Computed values

amorphous Al62Ba20Si18 oxynitride with 34% N by r2SCAN+rVV10 (remark: a learned potential made the glass) -> 300 K min. thermal conductivity (Cahill-Pohl) 1.1 W/(m K), Cahill-Pohl minimum thermal conductivity at high temperature 1.3 W/(m K), vL 6.38 km s⁻¹, vT 3.52 km s⁻¹
amorphous Hf31Nb2O67 by r2SCAN+rVV10 (remark: a learned potential made the glass) -> 300 K min. thermal conductivity (Cahill-Pohl) 0.95 W/(m K), Cahill-Pohl minimum thermal conductivity at high temperature 1.1 W/(m K), vL 4.96 km s⁻¹, vT 2.54 km s⁻¹